First-principles data

YAl3N4 [Cm], Er on Al's site, an ordered alloy, on the 2a site with 4 N neighbours at a mean 1.96 Å
functional: DFT-HSE06
remark: this charge state isn't settled
dNN(Er–N) at q = +1: 2.19 Å
off-centre displacement of the Er atom at charge +1: 0.06 Å
dNN(Er–N) at q = 0: 2.20 Å
off-centre displacement of the Er atom at charge 0: 0.08 Å